{"compound": "magnesia (MgO)", "space_group": "Fm3̄m", "system": "C substituting for O (CO), charge +2, spin 1, about C2v symmetry, nucleus: O with 6 Mg at 1.92 to 2.16 Å, 3.11 Å from the atom with the most spin, mean of 2 alike", "method": "DFT-HSE06", "remark": "this charge is never the stable one", "l = 1 component of the spin population in the atom's PAW sphere [electrons]": 0.017}
{"compound": "Al/Ir-terminated (110) face of IrAl with one nitrogen atom substituted at a top-layer aluminum site", "system": "N shifts off the site during geometry optimization", "method": "BEEF-vdW on rescaled rev-vdW-DF2 geometries", "remark": "the same calculation in rev-vdW-DF2 missed its lab check on pure metals; metastable, as the impurity lies lower away from the site", "E_form(N_Al) with respect to NH₃(g) − 3/2 H₂(g) and solid Al [eV]": 4.47, "segregation energy E_seg with respect to the same type of site at a depth of 4.4 Å (negative if this site is favoured) [eV]": -1.66}